Calculated properties

DFT-r2SCAN run on Ag2HgSnTeS3 (space group P1) finished: density ρ = 5.88 g/cc, energy above the convex hull of competing phases = 29 meV atom⁻¹, crystal binding energy relative to isolated atoms = 2.84 eV per atom
DFT-r2SCAN run on ZnTi₆N₄ (space group P6₃/mmc) finished: density ρ = 5.32 g/cc, energy above the convex hull of competing phases = 66 meV atom⁻¹, crystal binding energy relative to isolated atoms = 5.92 eV per atom, density of states at the Fermi level = 0.59 per eV per atom
DFT-r2SCAN run on A15 Nb₃Bi finished: density ρ = 10.55 g/cc, energy above the convex hull of competing phases = 2 meV atom⁻¹, density of states at the Fermi level = 0.31 per eV per atom
DFT-r2SCAN run on KCu₂NbS₄ (space group Ama2) finished: density ρ = 3.40 g/cc, energy above the convex hull of competing phases = -8 meV atom⁻¹, crystal binding energy relative to isolated atoms = 4.35 eV per atom
DFT-r2SCAN run on BeAl2SiN4 (space group I-42m) finished: density ρ = 3.25 g/cc, energy above the convex hull of competing phases = 49 meV atom⁻¹, crystal binding energy relative to isolated atoms = 5.82 eV per atom
DFT-r2SCAN run on Y₅Ru (space group C2/m) finished: density ρ = 5.21 g/cc, energy above the convex hull of competing phases = 81 meV atom⁻¹, crystal binding energy relative to isolated atoms = 4.60 eV per atom, density of states at the Fermi level = 0.81 per eV per atom
DFT-r2SCAN run on Y₂B₄C (space group Pbam) finished: density ρ = 4.80 g/cc, energy above the convex hull of competing phases = 100 meV atom⁻¹, crystal binding energy relative to isolated atoms = 6.35 eV per atom, density of states at the Fermi level = 0.22 per eV per atom
DFT-r2SCAN run on B2 YbCd finished: density ρ = 9.04 g/cc, energy above the convex hull of competing phases = -83 meV atom⁻¹, crystal binding energy relative to isolated atoms = 1.96 eV per atom
DFT-r2SCAN run on RbSbTeO₆ (space group P312) finished: density ρ = 4.69 g/cc, energy above the convex hull of competing phases = 24 meV atom⁻¹, crystal binding energy relative to isolated atoms = 4.00 eV per atom
DFT-r2SCAN run on Li₃Ca₂SbO₆ (space group Fddd) finished: density ρ = 3.78 g/cc, energy above the convex hull of competing phases = 32 meV atom⁻¹, crystal binding energy relative to isolated atoms = 4.76 eV per atom
DFT-r2SCAN run on Y₂O₂Se (yttrium oxyselenide) (space group P3̄m1) finished: density ρ = 5.54 g/cc, energy above the convex hull of competing phases = -86 meV atom⁻¹, crystal binding energy relative to isolated atoms = 6.70 eV per atom
DFT-r2SCAN run on NaZn₂Al₄ (space group Cmmm) finished: density ρ = 3.43 g/cc, energy above the convex hull of competing phases = 23 meV atom⁻¹, crystal binding energy relative to isolated atoms = 2.64 eV per atom, density of states at the Fermi level = 0.26 per eV per atom
DFT-r2SCAN run on TiNb₃C₄ (space group Cmmm) finished: density ρ = 7.08 g/cc, energy above the convex hull of competing phases = 1 meV atom⁻¹, crystal binding energy relative to isolated atoms = 7.55 eV per atom, density of states at the Fermi level = 0.36 per eV per atom
DFT-HSE06 run on Y3GaS2 (space group C2/m) finished: density ρ = 4.89 g/cc, energy above the convex hull of competing phases = 62 meV atom⁻¹
DFT-r2SCAN run on zircon erbium orthovanadate finished: density ρ = 6.03 g/cc, energy above the convex hull of competing phases = -160 meV atom⁻¹
DFT-r2SCAN run on Sc₃SbS₂ (space group C2/c) finished: density ρ = 4.38 g/cc, energy above the convex hull of competing phases = 92 meV atom⁻¹, crystal binding energy relative to isolated atoms = 5.13 eV per atom, density of states at the Fermi level = 0.51 per eV per atom
r²SCAN+U+rVV10 run on InCr(BO₃)₂ (space group R3̄) finished: density ρ = 4.98 g/cc, energy above the convex hull of competing phases = -1 meV atom⁻¹
DFT-r2SCAN run on NiIr₃Si₂ (space group P4̄m2) finished: density ρ = 13.50 g/cc, energy above the convex hull of competing phases = 34 meV atom⁻¹, crystal binding energy relative to isolated atoms = 6.43 eV per atom, density of states at the Fermi level = 0.54 per eV per atom
DFT-r2SCAN run on Er₄Pb₂C (space group I4/mmm) finished: density ρ = 10.21 g/cc, energy above the convex hull of competing phases = -24 meV atom⁻¹, density of states at the Fermi level = 0.06 per eV per atom
DFT-r2SCAN run on PtN2 (space group Pa-3) finished: density ρ = 13.23 g/cc, energy above the convex hull of competing phases = 359 meV atom⁻¹, crystal binding energy relative to isolated atoms = 4.74 eV per atom
DFT-r2SCAN run on Sc2CoGa8 (space group P4/mmm) finished: density ρ = 6.60 g/cc, energy above the convex hull of competing phases = -3 meV atom⁻¹, crystal binding energy relative to isolated atoms = 3.69 eV per atom, density of states at the Fermi level = 0.32 per eV per atom
DFT-r2SCAN run on GaSiO₃ (space group P3̄1m) finished: density ρ = 4.22 g/cc, energy above the convex hull of competing phases = 234 meV atom⁻¹, crystal binding energy relative to isolated atoms = 5.49 eV per atom
r²SCAN+rVV10 run on RaS (radium sulfide) (space group Fm3̄m) finished: density ρ = 6.00 g/cc, energy above the convex hull of competing phases = -313 meV atom⁻¹, crystal binding energy relative to isolated atoms = 4.66 eV per atom; vs lab value: density 6.03 g/cm³
DFT-r2SCAN run on LiCa₃Sb (space group Cmcm) finished: density ρ = 2.73 g/cc, energy above the convex hull of competing phases = 144 meV atom⁻¹, crystal binding energy relative to isolated atoms = 2.60 eV per atom, density of states at the Fermi level = 0.56 per eV per atom
r²SCAN+rVV10 run on β-Si3N4 (space group P63/m) finished: density ρ = 3.21 g/cc, energy above the convex hull of competing phases = -519 meV atom⁻¹, crystal binding energy relative to isolated atoms = 6.15 eV per atom; vs lab value: density 3190 kg/m³ (β, theoretical pore-free density); Si3N4 (hexagonal): cohesive energy 5.93 eV per atom (atomization energy from thermochemical data at 298 K)
DFT-r2SCAN run on Heusler Pd₂MnAl finished: density ρ = 8.41 g/cc, energy above the convex hull of competing phases = 17 meV atom⁻¹, crystal binding energy relative to isolated atoms = 4.47 eV per atom, density of states at the Fermi level = 0.41 per eV per atom
DFT-r2SCAN run on C15b NdMgNi₄ finished: density ρ = 7.74 g/cc, energy above the convex hull of competing phases = -33 meV atom⁻¹, density of states at the Fermi level = 0.56 per eV per atom
DFT-r2SCAN run on Na₂Te₄O₉ (sodium tetratellurite) (space group P1̄) finished: density ρ = 4.96 g/cc, energy above the convex hull of competing phases = -12 meV atom⁻¹, crystal binding energy relative to isolated atoms = 3.76 eV per atom
DFT-r2SCAN run on Mn₂GaGe (space group I4mm) finished: density ρ = 6.67 g/cc, energy above the convex hull of competing phases = 88 meV atom⁻¹, crystal binding energy relative to isolated atoms = 3.40 eV per atom, density of states at the Fermi level = 0.32 per eV per atom
DFT-r2SCAN run on Ni6ZnSn (space group Fm-3m) finished: density ρ = 9.39 g/cc, energy above the convex hull of competing phases = 34 meV atom⁻¹, density of states at the Fermi level = 0.58 per eV per atom
DFT-r2SCAN run on Ag₄TeSe₂ (space group P1) finished: density ρ = 7.25 g/cc, energy above the convex hull of competing phases = 38 meV atom⁻¹, crystal binding energy relative to isolated atoms = 2.76 eV per atom
r²SCAN+U run on Cu₂CoSiO₅ (space group C2/m) finished: density ρ = 4.75 g/cc, energy above the convex hull of competing phases = 37 meV atom⁻¹